r²SCAN+rVV10 gives the reaction [S]* + Hf(OiPr)4 → OiPr* + [S]Hf(OiPr)3* (Hf(OiPr)4 = tetraisopropoxohafnium) at a full inhibitor layer of butanethiol (bound by BuSH → C4H9* + S* + ½ H2; 2.7 per nm²) on clean W(110) (simulation cell cross-section 1.48 nm²) (remark: an unconfirmed saddle) a reacting Hf-S distance at the transition state of 3.63 Å, a reacting Hf-O distance at the transition state of 2.09 Å and a reacting O-W distance at the transition state of 2.84 Å.